Computed values

At the PET-OMat-S+D3(BJ) (machine-learned potential) level, Bi4NO4Br in C2/m (-3% uniaxial strain along [010]) shows an energy relative to the unstrained structure of 6.152 meV per atom and a uniaxial stress (tension positive) of -3.665 GPa.